## Nb, (111) film, roughly 8 Å in thickness, outermost Nb sites occupied by Ta
DFT (PBE) results
work function φ: 3.84 eV

## ordered Hf₀.₅Ti₀.₅Si₂ (F222), (110) facet, thickness t = 8.5 Å
DFT (PBE) results
work function φ: 4.18 eV

## ordered Hf₀.₅Zr₀.₅C (P4/mmm), (110) facet, thickness t = 4.7 Å
DFT (PBE) results
work function φ: 3.02 eV

## copper selenide (CuSe) (P4/nmm), sheet, 4 monolayers
revPBE+D3(BJ) results
work function φ: 5.33 eV

## strontium zinc nitride (SrZn₂N₂) (P2/m), (110) facet, thickness t = 5.1 Å
r²SCAN+D3(BJ) results
work function φ: 2.83 eV

## rock salt HfC (Fm3̄m), (001) facet, thickness t = 6.9 Å
vdW-DF2 results
work function φ: 3.86 eV
expt.: HfC (Fm-3m): work function 3.47 eV (298 K)

## OsSbSe (P21/c), (001) surface, 5.9 Å film
DFT (PBE) results
work function φ: 4.60 eV

## vanadium tungsten silicide (VWSi₄) (Cmmm), (010) facet, thickness t = 7.8 Å
optB88-vdW results
work function φ: 4.45 eV

## hexagonal Pd₂Ge (P6̄2m), (101̄0) facet, thickness t = 11.6 Å
DFT (PBEsol) results
work function φ: 4.77 eV

## tungsten niobium silicide (WNbSi₄) (I4₁/amd), (001) facet, thickness t = 4.0 Å
DFT (PBE) results
work function φ: 4.39 eV

## 4H-Ag (P6₃/mmc), (0001) facet, thickness t = 7.2 Å
DFT (PBE) results
work function φ: 4.45 eV
expt.: Ag (phase not stated): work function 4.26 eV (relatively uncertain, photoemission)

## copper oxide (CuO), (101) film, roughly 8 Å in thickness, outermost O sites occupied by Se
PBE+U results
remark: doubtful
work function φ: 5.03 eV

## Te-I, (0001) facet, thickness t = 9.9 Å
HSE06 hybrid DFT results
work function φ: 4.66 eV
expt.: Te (A8, P3121): work function 4.73 eV (thermionic)

## Heusler GaPd₂Li (Fm3̄m), (110) facet, thickness t = 4.2 Å
DFT-LDA results
work function φ: 4.26 eV

## TaSnSe4 (P2/m), sheet, 4 layers
PBE+D3(BJ) results
work function φ: 5.29 eV

## Hf₃S₂Se₂Te₂, sheet
DFT (PBEsol) results
work function φ: 5.00 eV

## OsRuB4 (Pmm2), (110) surface, 7.3 Å film
r2SCAN meta-GGA results
work function φ: 5.43 eV

## Sc4AlN5 (C2/m), (100) surface, 4.5 Å film
DFT (PBEsol) results
work function φ: 3.53 eV

## tantalum silicide (TaSi₂), (0001) film, roughly 9 Å in thickness, outermost Ta sites occupied by W
PW91 results
work function φ: 4.59 eV

## Pb4SiGe (P4/mmm), (101) surface, 16.6 Å film
PW91 results
work function φ: 3.73 eV

## Ti-Mo compound Ti₃Mo₄ (C2/m), (110) facet, thickness t = 12.7 Å
optB88-vdW results
work function φ: 4.54 eV

## Mg-Pb compound MgPb (Pmma), (100) facet, thickness t = 13.3 Å
DFT-LDA results
work function φ: 3.73 eV

## LaYTe6 (Amm2), sheet, 2 layers
DFT (PBE) results
work function φ: 5.02 eV

## K (Im-3m), (110) surface, 18.7 Å film
DFT (PBE) results
work function φ: 2.40 eV
expt.: work function 2.39 eV (single crystal, (110) face)